Simulation summary

trigonal Mg3FeO4(OH) (space group P-3m1) was studied in r²SCAN+rVV10, where its crystallographic density Dx equals 3.64 g/cm3, its formation energy with respect to competing phases equals 56 meV atom⁻¹ and its cohesive energy of the solid equals 5.07 eV per atom.
Sc2TiMnC4 (space group Immm) was studied in PBE, where its crystallographic density Dx equals 4.66 g/cm3, its formation energy with respect to competing phases equals 61 meV atom⁻¹, its cohesive energy of the solid equals 6.56 eV per atom and its electronic density of states at the Fermi level N(EF) equals 0.43 per eV per atom.
Within r²SCAN+rVV10, tetragonal RbNaPbSe2 (space group I-4m2) is found to have a crystallographic density Dx of 4.74 g/cm3, a formation energy with respect to competing phases of 110 meV atom⁻¹ and a cohesive energy of the solid of 3.04 eV per atom.
KHf2AsSe3 (space group P-1) was studied in r²SCAN, where its crystallographic density Dx equals 5.71 g/cm3, its formation energy with respect to competing phases equals -74 meV atom⁻¹ and its cohesive energy of the solid equals 4.87 eV per atom.